Formula  Symmetry  System  Theory  Remark  Magnetic moment [Bohr magnetons per atom]
wolframite-type MnMoO4  P2/c  -  PBEsol+SOC  not the ground state  0.83
MnSe5V  P21/m  on the lattice of NbMnSe5  r2SCAN+rVV10  -  0.57
CoNi4Sn3Y2  P-4m2  -  PBEsol+SOC  doubtful  0.21
FeS  P-6m2  at 6 GPa  DFT (LDA)  not the ground state  0.81
tetragonal CoLa2O4  I4/mmm  -  DFT-PBEsol  -  0.22
NaTbTe2  R-3m  -  PBE0-1/3  -  1.50
MnFe2SiGe  Pmma  -  DFT-PBEsol  -  0.93
Co5Ti3  Cmmm  -  DFT-PBEsol  -  0.06